Computed values

We ran HISS on rhombohedral NiF3 [R-3, No. 148] and found that its net moment is 0.25 μB/atom. When a (001) slab of orthorhombic NiCo5Mn6 [Immm, No. 71] (18.0 Å film) is calculated with PBEsol, the net moment is 2.05 μB/atom. We ran PBEsol on a (11-20) film of Ru2Co2NiAl5 (about 8 Å thick (on the ordered crystal's own axes), with Cu for the outermost Al) and found that its net moment is 0.16 μB/atom. When monoclinic VZrSe4 [P2_1, No. 4] is calculated with PBEsol, the net moment is 0.17 μB/atom. When monoclinic SnVS4 [P2_1/c, No. 14] is calculated with vdW-DF-cx, the net moment is 0.19 μB/atom. We ran HISS on tetragonal Cu4MnSc5 [P4/mmm, No. 123] and found that its net moment is 0.34 μB/atom. When L21 AlCu2Mn is calculated with r2SCAN+SOC, the net moment is 0.93 μB/atom. When it is measured, the saturation moment per atom is 0.9 μB. We ran PBEsol on trigonal Cu2Ni3Co [P3m1, No. 156] and found that its net moment is 0.53 μB/atom. When a (101) film of WRh3Al2 (about 11 Å thick ({301} on the underlying tetragonal axes), with Co for the outermost Al) is calculated with PBEsol, the net moment is 0.21 μB/atom. We ran PBEsol on orthorhombic PdCrV2 [Ama2, No. 40] and found that its net moment is 0.15 μB/atom. When a (100) slab of tetragonal Pt2GdSi2 [P4/nmm, No. 129] (8.3 Å film) is calculated with PBEsol, the net moment is 1.40 μB/atom. When UIr2Si2 [P4/nmm] is calculated with TASK (remark: not the ground state), the net moment is 0.48 μB/atom. We ran r²SCAN on tetragonal Ga4Co2Mg2CaSr [P4/mmm, No. 123] and found that its net moment is 0.22 μB/atom. When monoclinic CrCuBaTe3 [P2_1/m, No. 11] is calculated with r²SCAN, the net moment is 0.50 μB/atom. We ran PBEsol on the (311) surface of CrIr3 [Pm-3m] (3.4 Å film) and found that its net moment is 0.47 μB/atom. When cubic ordered PuSe0.25S0.75 [Pm-3m, No. 221] is calculated with PBEsol+SOC, the net moment is 2.46 μB/atom. We ran r²SCAN on a (11-20) slab of rhombohedral ZrCrCN [R3m, No. 160] (6.3 Å film) (remark: not the ground state) and found that its net moment is 0.44 μB/atom. When tetragonal Cu4Ni4Pd [I4/mmm, No. 139] is calculated with r2SCAN+rVV10, the net moment is 0.24 μB/atom. When monoclinic PtNiMn2S4O16 [C2/m, No. 12] is calculated with HSE06, the net moment is 0.42 μB/atom. We ran HSE06 on Pt5Ni7 [C2/m] and found that its net moment is 0.71 μB/atom. We ran HSE06 on a (100) slab of tetragonal Rh2EuGe2 [I4/mmm, No. 139] (8.2 Å film) and found that its net moment is 1.41 μB/atom. When a (10-10) slab of trigonal CrLiCs2Br6 [P-3m1, No. 164] (12.9 Å film) is calculated with HSE06, the net moment is 0.30 μB/atom. When a (100) film of Ti2C (about 10 Å thick, with Cr for the outermost Ti) is calculated with rMS-RPBEl, the net moment is 0.45 μB/atom. We ran HSE06 on a (100) slab of monoclinic MnMgRbCl6 [C2, No. 5] (6.5 Å film) and found that its net moment is 0.44 μB/atom. When the (11-20) surface of MoRuIrO6 [P3m1] (6.9 Å film) is calculated with PBEsol (remark: doubtful), the net moment is 0.10 μB/atom. When triclinic SnMnSe4 [P-1, No. 2] is calculated with HSE06, the net moment is 0.50 μB/atom. When a (110) slab of cubic AlZnCoRh [F-43m, No. 216] (8.2 Å film) is calculated with PBEsol, the net moment is 0.16 μB/atom. We ran HSE06 on a (101) film of Rh5Zn (about 10 Å thick ({331} on the underlying cubic axes), with Co for the outermost Rh) and found that its net moment is 0.67 μB/atom. When the (100) surface of RaMnSbF [P4/nmm] (9.0 Å film) is calculated with SOGGA (remark: not the ground state), the net moment is 0.77 μB/atom. When FeCo2 [C2/m] is calculated with r²SCAN, the net moment is 2.21 μB/atom. When a (100) slab of tetragonal PtCoSr2O6 [I4/m, No. 87] (5.2 Å film) is calculated with PBEsol, the net moment is 0.29 μB/atom. We ran HSE06 on hexagonal AlCuDy [P-62m, No. 189] and found that its net moment is 1.76 μB/atom. As measured, it has a saturation moment per atom of 2.89 μB (Fe2P type, printed per rare-earth atom).